α-cristobalite SiO₂(101) with 4.9 single Si-OH groups per nm², reaction O-Ta(NMe2)4* + NH3 → O-Ta(NH2)(NMe2)3* + HNMe2 (co-reactant's ligand exchange; following O-H* + Ta(NMe2)5 → O-Ta(NMe2)4* + HNMe2; the grafted Ta is bonded to one O of the surface), cell cross-section 1.63 nm² parallel to the surface by r2SCAN+rVV10 (remark: the saddle may be that of another motion) → zero-point vibrational contribution to the activation energy out of the adsorbed precursor state -0.05 eV, difference in zero-point energy between the transition state and the separated reactants 0.08 eV